compound, symmetry, system, functional, remark, substitutional energy [eV]
ScHfN2, P4/mmm, "vanadium at the Hf position, 1 in 8", hybrid DFT (HSE06), doubtful, 0.77
TiPt7, C2/m, "Nb_Ti defect, 1 in 4", PET-OMat-S (machine-learned potential), -, 0.84
BeHg6Te7, R3, "Ga_Hg defect (site 1 of 2), 1 in 12", hybrid DFT (HSE06), doubtful: it includes the strain energy of another functional's geometry, 0.52
double perovskite Ba2YSbO6, -, "Mo_Sb defect, 1 in 4", DFT (PBEsol), -, -1.05